Calculated properties

With HSE12s, we obtain for Cr2PdTe6 [P-31m] a calculated E_gap of 0.0 eV. Calculations on UPt4B [P6/mmm] (+1% biaxial strain in the (11-20) plane) with DFT-LDA yield a calculated E_gap of 0.0 eV. With vdW-DF-cx, we obtain for FeZnPb2O6 [R3] (+1.5% uniaxial strain along [0001]) a calculated E_gap of 0.0 eV. With HSE06 hybrid DFT, we obtain for Cs3RbSe2 [P-4m2] a calculated E_gap of 2.5 eV.